Computed values

m-ZrO₂, pair made of a N dopant on an O site and a N dopant on an O site (NO–NO), charge +1, spin 1/2, on the O site with 3 Zr at a mean 2.09 Å and the O site with 3 Zr at a mean 2.09 Å, about C1 symmetry, nucleus: Zr with 6 O at 2.06 to 2.29 Å and 1 N at 2.21 Å, 2.21 Å from the atom with the most spin; DD-PBE0 on HSE06 geometries (remark: the isotropic part lacks core polarization); anisotropic component (A∥ − A_iso)/2 of the ⁹¹Zr hyperfine tensor -0.99 MHz